We ran ωB97M-V/C-PCM//B3LYP-D4 on the aqueous oxidation of the Si-H bond of Si(SiH3)(NH2)(OH)-H (a cluster model of silicon with nitrogen) by peracetic acid (3 further explicit waters, etchant at 1 mol/L, multistep oxidation) (remark: this method missed its lab check) and found that its complexation free energy at 25 °C (reactant complex minus separated reactants) is 36.0 kJ mol⁻¹, its ΔG<sub>TS1</sub> relative to the sum of the isolated reactants (Si–O bond making, T = 25 °C) is 40.1 kJ mol⁻¹, its G(adduct intermediate) − G(separated reactants) at 25 °C is -8.1 kJ mol⁻¹, its G(TS2) − G(separated reactants) at 25 °C (TS2: H–O formation, Si–H and O–O cleavage) is 51.4 kJ mol⁻¹ and its ΔG of the product complex vs. separated reactants (25 °C) is -453.9 kJ mol⁻¹.
We ran LC-ωPBE-D3(BJ)/SMD//B3LYP-D4 on the aqueous cleavage of the Si-N bond of Si(OH)3-N(SiH3)2 (a cluster model of silicon nitride) by water (helped by ethylenediamine) (3 further explicit waters, etchant at 1 mol/L, associative path) (remark: this method missed its lab check) and found that its complexation free energy at 25 °C (reactant complex minus separated reactants) is 0.1 kJ mol⁻¹, its first transition-state free energy with respect to infinitely separated reactants (silicon–oxygen bond formation and hydrogen transfer, 25 °C) is 57.3 kJ mol⁻¹, its free energy of intermediate 1 (adduct) at 25 °C with respect to the separated reactants is 35.6 kJ mol⁻¹, its ΔG of TS2 vs. separated reactants (H transfer, 25 °C) is 59.5 kJ mol⁻¹, its Gibbs free energy of the second intermediate (adduct) relative to the separated reactants at 25 °C is 53.8 kJ mol⁻¹ and its ΔG of the product complex vs. separated reactants (25 °C) is -21.5 kJ mol⁻¹.
When aqueous silicon–hydrogen bond oxidation in the Si(SiH<sub>3</sub>)<sub>3</sub>–H cluster model of Si with HOCl as the oxidizer (3 further explicit waters, etchant at 1 mol/L, one-step oxidation) is calculated with ωB97M-V/SMD//B3LYP-D4 (remark: this method missed its lab check), the complexation free energy at 25 °C (reactant complex minus separated reactants) is 28.2 kJ mol⁻¹, the Gibbs energy of the transition state relative to the separated reactants (Si-O forms, H-O forms, Si-H breaks, O-Cl breaks and 2 H transfers, 25 °C) is 146.9 kJ/mol and the ΔG of the product complex vs. separated reactants (25 °C) is -311.1 kJ mol⁻¹.
We ran ωB97M-V/C-PCM//B3LYP-D4 on the aqueous cleavage of the Si-H bond of Si(SiH3)(NH2)(OH)-H (a cluster model of silicon with nitrogen) by F⁻ (3 further explicit waters, etchant at 1 mol/L, associative path) (remark: this method missed its lab check) and found that its complexation free energy at 25 °C (reactant complex minus separated reactants) is 26.7 kJ mol⁻¹, its ΔG<sub>TS1</sub> relative to the sum of the isolated reactants (Si–F bond making, T = 25 °C) is 67.2 kJ mol⁻¹, its free energy of intermediate 1 (adduct) at 25 °C with respect to the separated reactants is 29.8 kJ mol⁻¹, its ΔG of TS2 vs. separated reactants (H transfer, 25 °C) is 62.1 kJ mol⁻¹, its Gibbs free energy of the second intermediate (adduct) relative to the separated reactants at 25 °C is 26.3 kJ mol⁻¹ and its G<sub>rel</sub> of the 3rd TS (Si-O bond-forming step, T = 25 °C, zero at separated reactants) is 60.6 kJ mol⁻¹.
We ran LC-ωPBE-D3(BJ)/SMD//B3LYP-D4 on the aqueous oxidation of the Si-Si bond of SiH(SiH3)2-SiH3 (a cluster model of silicon) by HOCl (3 further explicit waters, etchant at 1 mol/L, one-step oxidation) (remark: this method missed its lab check) and found that its complexation free energy at 25 °C (reactant complex minus separated reactants) is 27.9 kJ mol⁻¹, its Gibbs energy of the transition state relative to the separated reactants (2 Si-O bonds form, Si-Si breaks and O-Cl breaks, 25 °C) is 123.7 kJ/mol and its ΔG of the product complex vs. separated reactants (25 °C) is -374.6 kJ mol⁻¹.
When the F⁻-assisted Ge–Si hydrolysis step in the aqueous etching of SiGe (modeled by the Ge(SiH<sub>3</sub>)(OH)<sub>2</sub>-SiH<sub>3</sub> cluster) (3 further explicit waters, etchant at 1 mol/L, associative path) is calculated with r2SCAN-D4/SMD//B3LYP-D4 (remark: this method missed its lab check), the complexation free energy at 25 °C (reactant complex minus separated reactants) is 9.3 kJ mol⁻¹, the relative Gibbs free energy of TS1 (Ge-O bond forming and 3 H transfers, 25 °C, separated reactants set to zero) is 66.4 kJ mol⁻¹, the free energy of intermediate 1 (adduct) at 25 °C with respect to the separated reactants is 65.2 kJ mol⁻¹, the ΔG<sub>TS2</sub> relative to the free reactants (Ge-Si breaking, T = 25 °C) is 125.1 kJ mol⁻¹, the second-intermediate free energy referenced to the free reactants (bond broken, entering group bonded to the centre, 25 °C) is 119.1 kJ mol⁻¹ and the ΔG of the product complex vs. separated reactants (25 °C) is -12.6 kJ mol⁻¹.
We ran ωB97M-V/SMD//B3LYP-D4 on the H<sub>2</sub>SO<sub>4</sub>-assisted Si(NH<sub>2</sub>)<sub>3</sub>-N(SiH<sub>3</sub>)<sub>2</sub> + H2O reaction (aqueous Si–N cleavage, silicon nitride cluster model) (3 further explicit waters, etchant at 1 mol/L, its parts already together, associative path) (remark: this method missed its lab check) and found that its complexation free energy at 25 °C (reactant complex minus separated reactants) is -19.9 kJ mol⁻¹, its ΔG<sub>TS1</sub> relative to the sum of the isolated reactants (Si–O bond making, T = 25 °C) is -15.5 kJ mol⁻¹, its free energy of intermediate 1 (adduct) at 25 °C with respect to the separated reactants is -37.2 kJ mol⁻¹, its Gibbs free energy of the second intermediate (adduct) relative to the separated reactants at 25 °C is -90.4 kJ mol⁻¹, its G<sub>rel</sub> of the 3rd TS (H transfer, T = 25 °C, zero at separated reactants) is -40.7 kJ mol⁻¹ and its ΔG(separated reactants → adduct IM3) at 25 °C is -43.3 kJ mol⁻¹.
When the aqueous cleavage of the Si-O bond of SiF-O at a corner of the cage Si4O6, whose other corners bear H (a cluster model of SiO2) by HF (3 further explicit waters, etchant at 1 mol/L, associative path) is calculated with ωB97M-V/SMD//B3LYP-D4 (remark: this method missed its lab check), the complexation free energy at 25 °C (reactant complex minus separated reactants) is 26.3 kJ mol⁻¹, the first transition-state free energy with respect to infinitely separated reactants (silicon–fluorine bond formation and hydrogen transfer, 25 °C) is 37.7 kJ mol⁻¹, the G(adduct intermediate) − G(separated reactants) at 25 °C is 5.5 kJ mol⁻¹, the Gibbs energy of the Si–O cleavage/H-transfer transition state TS2 at 25 °C relative to the reactants at infinite separation is 7.7 kJ mol⁻¹ and the ΔG of the product complex vs. separated reactants (25 °C) is -54.6 kJ mol⁻¹.
When OH⁻-mediated In–N bond scission in the InN model cluster InCl<sub>2</sub>(H<sub>2</sub>O)-NH<sub>2</sub> in water (3 further explicit waters, etchant at 1 mol/L, hydrolysis) is calculated with LC-ωPBE-D3(BJ)/SMD//B3LYP-D4 (remark: this method missed its lab check; includes the metal's uptake of water; the metal may hold too few waters), the complexation free energy at 25 °C (reactant complex minus separated reactants) is -34.9 kJ mol⁻¹, the ΔG<sub>TS</sub> relative to the free reactants for In–N bond scission at 25 °C is 7.4 kJ mol⁻¹ and the ΔG of the product complex vs. separated reactants (25 °C) is 1.4 kJ mol⁻¹.
We ran LC-ωPBE-D3(BJ)/SMD//B3LYP-D4 on Si-Si bond cleavage in SiH<sub>2</sub>(OH)-SiH(SiH<sub>3</sub>)<sub>2</sub> (a cluster model of silicon) by F⁻ in aqueous solution (3 further explicit waters, etchant at 1 mol/L, associative path) (remark: this method missed its lab check) and found that its complexation free energy at 25 °C (reactant complex minus separated reactants) is 24.7 kJ mol⁻¹, its ΔG<sub>TS1</sub> relative to the sum of the isolated reactants (Si–F bond making, T = 25 °C) is 45.2 kJ mol⁻¹, its free energy of intermediate 1 (adduct) at 25 °C with respect to the separated reactants is 38.3 kJ mol⁻¹, its second-intermediate free energy referenced to the free reactants (bond broken, entering group bonded to the centre, 25 °C) is 46.6 kJ mol⁻¹, its G<sub>rel</sub> of the 3rd TS (H transfer, T = 25 °C, zero at separated reactants) is 53.4 kJ mol⁻¹ and its ΔG of the product complex vs. separated reactants (25 °C) is -39.0 kJ mol⁻¹.
When acid hydrolysis of the Si–O bond in the low-k organosilicate cluster model Si(CH<sub>3</sub>)<sub>3</sub>-OSiH<sub>3</sub> by aqueous H<sub>3</sub>O⁺ (3 further explicit waters, etchant at 1 mol/L, direct path with no adduct) is calculated with ωB97M-V/SMD//B3LYP-D4 (remark: this method missed its lab check; probably too high, as the hydronium must stay beside the bond), the complexation free energy at 25 °C (reactant complex minus separated reactants) is 38.0 kJ mol⁻¹, the Gibbs energy of activation Δ‡G at 25 °C referenced to the separated reactants (Si–O bond making and breaking, 2 hydrogen transfers) is 93.3 kJ mol⁻¹ and the ΔG of the product complex vs. separated reactants (25 °C) is 49.9 kJ mol⁻¹.
When aqueous silicon–hydrogen bond oxidation in the Si(GeH<sub>3</sub>)F<sub>2</sub>–H cluster model of SiGe with H<sub>2</sub>O<sub>2</sub> as the oxidant (3 further explicit waters, etchant at 1 mol/L, multistep oxidation) is calculated with ωB97M-V/SMD//B3LYP-D4 (remark: this method missed its lab check), the complexation free energy at 25 °C (reactant complex minus separated reactants) is 26.4 kJ mol⁻¹, the first transition-state free energy with respect to infinitely separated reactants (silicon–oxygen bond formation and hydrogen transfer, 25 °C) is 38.6 kJ mol⁻¹, the G(adduct intermediate) − G(separated reactants) at 25 °C is 34.5 kJ mol⁻¹ and the ΔG of the product complex vs. separated reactants (25 °C) is -437.8 kJ mol⁻¹.
We ran r2SCAN-D4/SMD//B3LYP-D4 on the neutral hydrolysis of the Si-O bond in the silicon oxynitride cluster model SiF<sub>3</sub>-OSi(NH<sub>2</sub>)<sub>3</sub> in water (3 further explicit waters, in pure water, associative path) (remark: this method missed its lab check) and found that its complexation free energy at 25 °C (reactant complex minus separated reactants) is 14.6 kJ mol⁻¹, its ΔG<sub>TS1</sub> relative to the sum of the isolated reactants (Si–O bond making, T = 25 °C) is 16.5 kJ mol⁻¹, its free energy of intermediate 1 (adduct) at 25 °C with respect to the separated reactants is -1.8 kJ mol⁻¹, its Gibbs free energy change from the isolated reactants to the second transition state (involving 2 H transfers) at 25 °C is -3.9 kJ mol⁻¹, its Gibbs free energy of the second intermediate (adduct) relative to the separated reactants at 25 °C is -36.5 kJ mol⁻¹ and its G<sub>rel</sub> of the 3rd TS (H transfer, T = 25 °C, zero at separated reactants) is 12.6 kJ mol⁻¹.
We ran ωB97M-V/SMD//B3LYP-D4 on neutral Si–N hydrolysis of Si(NH<sub>2</sub>)<sub>3</sub>-NHSi(NH<sub>2</sub>)<sub>3</sub> (Si3N4 cluster model) in water (3 further explicit waters, in pure water, associative path) (remark: this method missed its lab check) and found that its complexation free energy at 25 °C (reactant complex minus separated reactants) is 5.4 kJ mol⁻¹, its ΔG<sub>TS1</sub> relative to the sum of the isolated reactants (Si–O bond making, T = 25 °C) is 72.1 kJ mol⁻¹, its free energy of intermediate 1 (adduct) at 25 °C with respect to the separated reactants is -6.5 kJ mol⁻¹, its Gibbs free energy change from the isolated reactants to the second transition state (involving 2 H transfers) at 25 °C is 30.7 kJ mol⁻¹, its Gibbs free energy of the second intermediate (adduct) relative to the separated reactants at 25 °C is 9.1 kJ mol⁻¹ and its ΔG‡ for Si-N bond cleavage via TS3 measured from the separated reactants at 25 °C is 25.5 kJ mol⁻¹.
When the aqueous cleavage of the Si-N bond of Si(OSi(OH)3)(OH)2-NHSiH3 (a cluster model of nitride with silica on it) by acid hydrolysis with H3O⁺ (3 further explicit waters, etchant at 1 mol/L, associative path) is calculated with ωB97M-V/C-PCM//B3LYP-D4 (remark: this method missed its lab check), the complexation free energy at 25 °C (reactant complex minus separated reactants) is 13.1 kJ mol⁻¹, the ΔG<sub>TS1</sub> relative to the sum of the isolated reactants (Si–O bond making, T = 25 °C) is 21.3 kJ mol⁻¹, the free energy of intermediate 1 (adduct) at 25 °C with respect to the separated reactants is 20.6 kJ mol⁻¹, the Gibbs free energy of the second intermediate (adduct) relative to the separated reactants at 25 °C is 28.7 kJ mol⁻¹, the ΔG‡ for Si-N bond cleavage via TS3 measured from the separated reactants at 25 °C is 35.1 kJ mol⁻¹ and the ΔG of the product complex vs. separated reactants (25 °C) is -41.8 kJ mol⁻¹.
We ran r2SCAN-D4/SMD//B3LYP-D4 on the oxidative attack of H<sub>2</sub>O<sub>2</sub> on the Ge–Si bond of the Ge(SiH<sub>3</sub>)(OH)<sub>2</sub>–SiH<sub>3</sub> cluster model of SiGe in water (1 further explicit water, etchant at 1 mol/L, multistep oxidation) (remark: this method missed its lab check) and found that its complexation free energy at 25 °C (reactant complex minus separated reactants) is 15.9 kJ mol⁻¹, its relative Gibbs free energy of TS1 (Si-O bond forming and 2 H transfers, 25 °C, separated reactants set to zero) is 72.6 kJ mol⁻¹, its relative Gibbs free energy of Int1 (bond unbroken, 25 °C, separated reactants = 0) is 79.7 kJ mol⁻¹, its ΔG<sub>TS2</sub> relative to the free reactants (Ge-Si breaking, T = 25 °C) is 89.8 kJ mol⁻¹, its free energy of INT2 (bond broken, no replacement group bound) with respect to the isolated reactants at 25 °C is 39.7 kJ mol⁻¹ and its Gibbs energy of the third transition state relative to the separated reactants (Ge-O forms, O-O breaks and 2 H transfers, 25 °C) is 54.6 kJ/mol.
When the aqueous cleavage of the In-O bond of In(OH)2(H2O)-OIn(OH)2(H2O) (a cluster model of In2O3) by oxalic acid (3 further explicit waters, etchant at 1 mol/L, a path on which the metal first binds the new group) is calculated with ωB97M-V/SMD//B3LYP-D4 (remark: this method missed its lab check; includes the metal's uptake of water; the metal may hold too few waters; forms with a further bridge, which can be much lower, were left out), the complexation free energy at 25 °C (reactant complex minus separated reactants) is -81.6 kJ mol⁻¹, the ΔG<sub>TS1</sub> relative to the sum of the isolated reactants (In–O bond making, T = 25 °C) is -44.6 kJ mol⁻¹, the Gibbs free energy of the first intermediate (bond intact, new non-water ligand on the metal) relative to the separated reactants at 25 °C is -115.9 kJ mol⁻¹, the Gibbs free energy of TS2 (In–O bond formation) relative to the separated reactants at 25 °C is -89.0 kJ mol⁻¹, the free energy of intermediate 2, with the bond unbroken and a new non-aqua ligand on the metal centre, relative to the isolated reactants at 25 °C is -143.6 kJ mol⁻¹ and the ΔG of the product complex vs. separated reactants (25 °C) is -96.8 kJ mol⁻¹.
We ran ωB97M-V/SMD//B3LYP-D4 on the aqueous cleavage of the Nb-N bond of NbO(OH)2-NHNbO(OH)2 (a cluster model of the oxidised surface of a nitride of Nb) by F⁻ (3 further explicit waters, etchant at 1 mol/L, a path on which the metal first binds the new group) (remark: this method missed its lab check; includes the metal's uptake of water; the metal may hold too few waters; forms with a further bridge, which can be much lower, were left out) and found that its complexation free energy at 25 °C (reactant complex minus separated reactants) is -45.9 kJ mol⁻¹, its ΔG<sub>TS1</sub> relative to the sum of the isolated reactants (Nb–F bond making, T = 25 °C) is -40.5 kJ mol⁻¹, its G(intermediate) − G(separated reactants) at 25 °C (bond intact, new non-aqua ligand on the metal) is -96.6 kJ mol⁻¹ and its ΔG of the product complex vs. separated reactants (25 °C) is -128.0 kJ mol⁻¹.
When the H<sub>3</sub>PO<sub>4</sub>-assisted SiF<sub>3</sub>-NHSiH<sub>3</sub> + H2O reaction (aqueous Si–N cleavage, silicon nitride cluster model) (3 further explicit waters, etchant at 1 mol/L, associative path) is calculated with ωB97M-V/SMD//B3LYP-D4 (remark: this method missed its lab check), the complexation free energy at 25 °C (reactant complex minus separated reactants) is 19.1 kJ mol⁻¹, the free energy of intermediate 1 (adduct) at 25 °C with respect to the separated reactants is 10.9 kJ mol⁻¹, the Gibbs free energy change from the isolated reactants to the second transition state (involving 2 H transfers) at 25 °C is 39.0 kJ mol⁻¹, the Gibbs free energy of the second intermediate (adduct) relative to the separated reactants at 25 °C is -15.3 kJ mol⁻¹, the G<sub>rel</sub> of the 3rd TS (Si-O bond-forming step, T = 25 °C, zero at separated reactants) is 2.4 kJ mol⁻¹ and the ΔG(separated reactants → adduct IM3) at 25 °C is -28.1 kJ mol⁻¹.
When the wet-etch step in which HF in water breaks the Si-O bond of the SiO<sub>2</sub> cluster model Si(OSiH<sub>3</sub>)F<sub>2</sub>-OSiH<sub>3</sub> (4 further explicit waters, etchant at 1 mol/L, associative path) is calculated with ωB97M-V/SMD//B3LYP-D4 (remark: this method missed its lab check), the complexation free energy at 25 °C (reactant complex minus separated reactants) is 26.3 kJ mol⁻¹, the ΔG<sub>TS1</sub> relative to the sum of the isolated reactants (Si–F bond making, T = 25 °C) is 33.7 kJ mol⁻¹, the free energy of intermediate 1 (adduct) at 25 °C with respect to the separated reactants is 15.7 kJ mol⁻¹, the Gibbs free energy of TS2 (Si–O bond formation) relative to the separated reactants at 25 °C is 42.3 kJ mol⁻¹, the Gibbs free energy of the second intermediate (adduct) relative to the separated reactants at 25 °C is 35.6 kJ mol⁻¹ and the ΔG(separated reactants → adduct IM3) at 25 °C is 25.2 kJ mol⁻¹.
When H<sub>3</sub>O⁺-assisted Si–O bond scission by aqueous HF in the SiF<sub>3</sub>–OB(OH)<sub>2</sub> cluster model of borosilicate glass (3 further explicit waters, etchant at 1 mol/L, its parts already together, associative path) is calculated with ωB97M-V/C-PCM//B3LYP-D4 (remark: this method missed its lab check), the complexation free energy at 25 °C (reactant complex minus separated reactants) is 36.1 kJ mol⁻¹, the first transition-state free energy with respect to infinitely separated reactants (silicon–fluorine bond formation and hydrogen transfer, 25 °C) is 68.1 kJ mol⁻¹, the free energy of intermediate 1 (adduct) at 25 °C with respect to the separated reactants is 30.9 kJ mol⁻¹, the Gibbs free energy of the second intermediate (adduct) relative to the separated reactants at 25 °C is 30.5 kJ mol⁻¹, the ΔG‡ for Si-O bond cleavage via TS3 measured from the separated reactants at 25 °C is 33.9 kJ mol⁻¹ and the ΔG of the product complex vs. separated reactants (25 °C) is 28.9 kJ mol⁻¹.
When the oxidative attack of H<sub>2</sub>O<sub>2</sub> on the In–N bond of the InCl<sub>2</sub>(H<sub>2</sub>O)–NH<sub>2</sub> cluster model of InN in water (3 further explicit waters, etchant at 1 mol/L, multistep oxidation) is calculated with r2SCAN-D4/SMD//B3LYP-D4 (remark: this method missed its lab check; includes the metal's uptake of water; the metal may hold too few waters), the complexation free energy at 25 °C (reactant complex minus separated reactants) is -4.3 kJ mol⁻¹, the G(intermediate) − G(separated reactants) at 25 °C (bond intact, new non-aqua ligand on the metal) is -21.0 kJ mol⁻¹, the Gibbs energy of the second transition state relative to the separated reactants (In-O forms, N-O forms, In-N breaks and O-O breaks, 25 °C) is 80.0 kJ/mol and the ΔG of the product complex vs. separated reactants (25 °C) is -94.5 kJ mol⁻¹.
We ran ωB97M-V/C-PCM//B3LYP-D4 on the aqueous cleavage of the Si-O bond of Si(OH)-O at a bridgehead of the cage Si(OSiH2O)3SiH (a cluster model of SiO2) by HF2⁻ (3 further explicit waters, etchant at 1 mol/L, associative path) (remark: this method missed its lab check) and found that its complexation free energy at 25 °C (reactant complex minus separated reactants) is 21.3 kJ mol⁻¹, its ΔG<sub>TS1</sub> relative to the sum of the isolated reactants (Si–F bond making, T = 25 °C) is 43.1 kJ mol⁻¹, its G(adduct intermediate) − G(separated reactants) at 25 °C is 32.2 kJ mol⁻¹, its Gibbs energy of the Si–O cleavage/H-transfer transition state TS2 at 25 °C relative to the reactants at infinite separation is 40.7 kJ mol⁻¹ and its ΔG of the product complex vs. separated reactants (25 °C) is 12.4 kJ mol⁻¹.
When the aqueous cleavage of the Si-N bond of Si(NH2)F2-N(SiH3)2 (a cluster model of silicon nitride) by water (3 further explicit waters, in pure water, associative path) is calculated with r2SCAN-D4/SMD//B3LYP-D4 (remark: this method missed its lab check), the complexation free energy at 25 °C (reactant complex minus separated reactants) is 18.6 kJ mol⁻¹, the ΔG<sub>TS1</sub> relative to the sum of the isolated reactants (Si–O bond making, T = 25 °C) is 33.0 kJ mol⁻¹, the free energy of intermediate 1 (adduct) at 25 °C with respect to the separated reactants is 19.6 kJ mol⁻¹, the Gibbs free energy change from the isolated reactants to the second transition state (involving 3 H transfers) at 25 °C is 12.8 kJ mol⁻¹, the Gibbs free energy of the second intermediate (adduct) relative to the separated reactants at 25 °C is -25.7 kJ mol⁻¹ and the G<sub>rel</sub> of the 3rd TS (Si-O bond-forming step, T = 25 °C, zero at separated reactants) is -8.0 kJ mol⁻¹.
When the wet-etch step in which H<sub>3</sub>PO<sub>4</sub> in water breaks the Ga-P bond of the GaP cluster model GaCl<sub>2</sub>(H<sub>2</sub>O)-PH<sub>2</sub> (3 further explicit waters, etchant at 1 mol/L, a path on which the metal first binds the new group) is calculated with PBE0-D3(BJ)/SMD//B3LYP-D4 (remark: this method missed its lab check; includes the metal's uptake of water; the metal may hold too few waters), the complexation free energy at 25 °C (reactant complex minus separated reactants) is -3.1 kJ mol⁻¹, the ΔG<sub>TS1</sub> relative to the sum of the isolated reactants (Ga–O bond making, T = 25 °C) is 37.4 kJ mol⁻¹, the Gibbs free energy of the first intermediate (bond intact, new non-water ligand on the metal) relative to the separated reactants at 25 °C is -26.2 kJ mol⁻¹, the Gibbs free energy change from the isolated reactants to the second transition state (involving 2 H transfers) at 25 °C is 14.2 kJ mol⁻¹, the free energy of intermediate 2, with the bond unbroken and a new non-aqua ligand on the metal centre, relative to the isolated reactants at 25 °C is -12.4 kJ mol⁻¹ and the ΔG‡ for Ga-P bond cleavage via TS3 measured from the separated reactants at 25 °C is 6.7 kJ mol⁻¹.
We ran PBE0-D3(BJ)/SMD//B3LYP-D4 on the wet-etch step in which H<sub>3</sub>PO<sub>4</sub> in water breaks the Ga-As bond of the GaAs cluster model Ga(OH)<sub>2</sub>(H<sub>2</sub>O)-AsH<sub>2</sub> (3 further explicit waters, etchant at 1 mol/L, a path on which the metal first binds the new group) (remark: this method missed its lab check; includes the metal's uptake of water; the metal may hold too few waters) and found that its complexation free energy at 25 °C (reactant complex minus separated reactants) is -27.4 kJ mol⁻¹, its ΔG<sub>TS1</sub> relative to the sum of the isolated reactants (Ga–O bond making, T = 25 °C) is 2.1 kJ mol⁻¹, its Gibbs free energy of the first intermediate (bond intact, new non-water ligand on the metal) relative to the separated reactants at 25 °C is -45.0 kJ mol⁻¹, its Gibbs free energy change from the isolated reactants to the second transition state (involving 2 H transfers) at 25 °C is 16.7 kJ mol⁻¹, its free energy of intermediate 2, with the bond unbroken and a new non-aqua ligand on the metal centre, relative to the isolated reactants at 25 °C is -4.6 kJ mol⁻¹ and its ΔG of the product complex vs. separated reactants (25 °C) is -17.4 kJ mol⁻¹.
We ran LC-ωPBE-D3(BJ)/SMD//B3LYP-D4 on Si-Si dimer bond cleavage by aqueous OH⁻ at Si(OH)-Si in the H-terminated nine-atom Si(100) cage cluster model of silicon (3 further explicit waters, etchant at 1 mol/L, direct path with no adduct) (remark: this method missed its lab check) and found that its complexation free energy at 25 °C (reactant complex minus separated reactants) is -15.1 kJ mol⁻¹, its TS1 Gibbs energy minus the sum of the isolated reactant Gibbs energies (Si-O formation, Si-Si scission, T = 25 °C) is 54.8 kJ mol⁻¹, its ΔG of the intermediate vs. separated reactants (bond broken, new group bound to the center, 25 °C) is -12.1 kJ mol⁻¹, its ΔG of TS2 vs. separated reactants (H transfer, 25 °C) is -2.8 kJ mol⁻¹ and its ΔG of the product complex vs. separated reactants (25 °C) is -80.4 kJ mol⁻¹.
When H<sub>2</sub>F<sub>3</sub>⁻-mediated Si–O bond scission in the SiO<sub>2</sub> model cluster Si(OSiH<sub>3</sub>)(OH)<sub>2</sub>-OSiH<sub>3</sub> in water (3 further explicit waters, etchant at 1 mol/L, associative path) is calculated with ωB97M-V/C-PCM//B3LYP-D4 (remark: this method missed its lab check), the complexation free energy at 25 °C (reactant complex minus separated reactants) is 14.3 kJ mol⁻¹, the ΔG<sub>TS1</sub> relative to the sum of the isolated reactants (Si–F bond making, T = 25 °C) is 57.5 kJ mol⁻¹, the G(adduct intermediate) − G(separated reactants) at 25 °C is 35.7 kJ mol⁻¹, the ΔG(TS2, Si–O cleavage + 2 H transfers) vs. separated reactants at 25 °C is 41.6 kJ mol⁻¹ and the ΔG of the product complex vs. separated reactants (25 °C) is 16.7 kJ mol⁻¹.
We ran r2SCAN-D4/SMD//B3LYP-D4 on the wet-etch step in which HF in water breaks the Si-O bond of the SiO<sub>2</sub> cluster model Si(OH)<sub>3</sub>-OSiH<sub>3</sub> (6 further explicit waters, etchant at 1 mol/L, associative path) (remark: this method missed its lab check) and found that its complexation free energy at 25 °C (reactant complex minus separated reactants) is 7.0 kJ mol⁻¹, its ΔG<sub>TS1</sub> relative to the sum of the isolated reactants (Si–F bond making, T = 25 °C) is 47.7 kJ mol⁻¹, its free energy of intermediate 1 (adduct) at 25 °C with respect to the separated reactants is 30.9 kJ mol⁻¹, its ΔG of TS2 vs. separated reactants (H transfer, 25 °C) is 33.9 kJ mol⁻¹, its Gibbs free energy of the second intermediate (adduct) relative to the separated reactants at 25 °C is 37.4 kJ mol⁻¹ and its ΔG of the product complex vs. separated reactants (25 °C) is 7.1 kJ mol⁻¹.
When the oxidative attack of the HO<sub>2</sub>⁻ ion in water on the Si–Si bond of SiHF-Si at a (100)-type edge of the hydrogen-terminated Si10 cage model of silicon (3 further explicit waters, etchant at 1 mol/L, multistep oxidation) is calculated with PBE0-D3(BJ)/SMD//B3LYP-D4 (remark: this method missed its lab check), the complexation free energy at 25 °C (reactant complex minus separated reactants) is 21.5 kJ mol⁻¹, the G(adduct intermediate) − G(separated reactants) at 25 °C is -22.6 kJ mol⁻¹, the free energy of the second transition state (Si–O bond forming, Si–Si and O–O bonds breaking, hydrogen transfer) with respect to the isolated reactants at 25 °C is -12.1 kJ mol⁻¹ and the ΔG of the product complex vs. separated reactants (25 °C) is -498.6 kJ mol⁻¹.
We ran ωB97M-V/C-PCM//B3LYP-D4 on the aqueous cleavage of the Ge-O bond of GeH2(SiH3)-OH (a cluster model of SiGe) by H2O2 (keeping its O-O bond) (3 further explicit waters, etchant at 1 mol/L, associative path) (remark: this method missed its lab check) and found that its complexation free energy at 25 °C (reactant complex minus separated reactants) is 19.6 kJ mol⁻¹, its relative Gibbs free energy of TS1 (Ge-O bond forming and 2 H transfers, 25 °C, separated reactants set to zero) is 94.8 kJ mol⁻¹, its G(adduct intermediate) − G(separated reactants) at 25 °C is 93.7 kJ mol⁻¹, its ΔG(TS2, Ge–O cleavage + 2 H transfers) vs. separated reactants at 25 °C is 96.3 kJ mol⁻¹ and its ΔG of the product complex vs. separated reactants (25 °C) is 22.4 kJ mol⁻¹.
We ran ωB97M-V/C-PCM//B3LYP-D4 on the aqueous cleavage of the Si-O bond of Si(OH)2(O⁻)-OSiH3 (a cluster model of SiO2 in an alkali) by H3PO4 (3 further explicit waters, etchant at 1 mol/L, associative path) (remark: this method missed its lab check) and found that its complexation free energy at 25 °C (reactant complex minus separated reactants) is -85.6 kJ mol⁻¹, its ΔG<sub>TS1</sub> relative to the sum of the isolated reactants (Si–O bond making, T = 25 °C) is -50.2 kJ mol⁻¹, its G(adduct intermediate) − G(separated reactants) at 25 °C is -52.6 kJ mol⁻¹, its Gibbs energy of the Si–O cleavage/H-transfer transition state TS2 at 25 °C relative to the reactants at infinite separation is -17.1 kJ mol⁻¹ and its ΔG of the product complex vs. separated reactants (25 °C) is -63.2 kJ mol⁻¹.